Computed values

rev-vdW-DF2//r2SCAN+rVV10 predicts that Ru(EtCp)2 adsorbed on fluorinated monoclinic HfO2(-111), with 18.3 F per nm² (coverage 0.76 per nm², intact) (remark: not checked against measurements; the surface is metastable, as it has a lower form; a bond of the surface opens) has an adsorption energy (negative if bound) of -0.57 eV.

HSE06-D3//r2SCAN+rVV10 predicts that WCp2H2 adsorbed on α-cristobalite SiO2(101) with 4.9 single silanols per nm² (coverage 0.61 per nm², intact) (remark: the same calculation in r2SCAN+rVV10 missed its lab check) has an adsorption energy (negative if bound) of -1.20 eV.